Simulation summary

1. 1T-TiSe2: DFT-r2SCAN charge-current spin polarization P_j (majority spin positive) 0.00 %, ω_p,min over all directions 1.13 eV, ω_p (maximum over directions) 2.33 eV, ρ × λ 51.6 10⁻¹⁶ Ω m², ρλ figure of merit along the optimum axis 40.4 10⁻¹⁶ Ω m², (ρλ)_max (worst axis) 115.4 10⁻¹⁶ Ω m²
2. NaTaN2 (I-42d, No. 122): DFT-r2SCAN mass density 6.17 g cm⁻³, ΔE vs. competing phases 33 meV atom⁻¹, cohesion energy 5.74 eV per atom
3. NbSn2 (Fddd, No. 70): DFT-r2SCAN mass density 8.11 g cm⁻³, ΔE vs. competing phases -3 meV atom⁻¹, cohesion energy 4.39 eV per atom, DOS(E_F) 0.54 per eV per atom; vs experiment: density 8.08 g/cm³
4. Sr2CaWO6 (010) surface (Pmmn, No. 59): DFT-r2SCAN (remark: perhaps lowered by a distortion) surface energy per unit area 0.87 J m⁻²
5. NbCr2 (P63/mmc, No. 194): DFT-r2SCAN net magnetic moment μ 0.00 μB per atom
6. Cu2InBS4 (I-4, No. 82): phonons at Γ and the response to a field (r²SCAN) static permittivity entered in the AMSET transport calculation 10.3, effective phonon energy for polar optical scattering 34 meV
7. Pd5InP (P4/mmm, No. 123): DFT-r2SCAN mass density 10.37 g cm⁻³, ΔE vs. competing phases -65 meV atom⁻¹, cohesion energy 4.36 eV per atom, DOS(E_F) 0.15 per eV per atom
8. NiMnFeO4 (Imma, No. 74): DFT-r2SCAN mass density 5.43 g cm⁻³, ΔE vs. competing phases -7 meV atom⁻¹, cohesion energy 5.13 eV per atom, DOS(E_F) 0.13 per eV per atom